{"compound": "PbB₂Se₄", "space_group": "I422", "method": "the Wannier-Mott model (on r2SCAN's masses and permittivity)", "remark": "by the Wannier-Mott model", "computed Eb of the optical-gap exciton [eV]": 0.07}
{"compound": "BaAlSiH", "space_group": "P3m1", "method": "the Wannier-Mott model (on r2SCAN's masses and permittivity)", "remark": "by the Wannier-Mott model", "computed Eb of the optical-gap exciton [eV]": 0.03}
{"compound": "Li₂B₂Se₅", "space_group": "C2/c", "method": "the Wannier-Mott model (on r2SCAN's masses and permittivity)", "remark": "by the Wannier-Mott model", "computed Eb of the optical-gap exciton [eV]": 0.15}
{"compound": "T2-MgAl₂C₂", "method": "the Wannier-Mott model (on r2SCAN's masses and permittivity)", "remark": "by the Wannier-Mott model", "computed Eb of the optical-gap exciton [eV]": 0.07}
{"compound": "MgCd₃Te₄", "space_group": "Amm2", "method": "the Wannier-Mott model (on r2SCAN's masses and permittivity)", "remark": "by the Wannier-Mott model", "computed Eb of the optical-gap exciton [eV]": 0.03}
{"compound": "CuMg₂GaS₄", "space_group": "I4̄", "method": "the Wannier-Mott model (on r2SCAN's masses and permittivity)", "remark": "by the Wannier-Mott model", "computed Eb of the optical-gap exciton [eV]": 0.11}
{"compound": "GaTeCl", "space_group": "Pnnm", "method": "the Wannier-Mott model (on r2SCAN's masses and permittivity)", "remark": "by the Wannier-Mott model", "computed Eb of the optical-gap exciton [eV]": 0.08}
{"compound": "ZnAl₂Se₂S₂", "space_group": "C2", "method": "the Wannier-Mott model (on r2SCAN's masses and permittivity)", "remark": "by the Wannier-Mott model", "computed Eb of the optical-gap exciton [eV]": 0.10}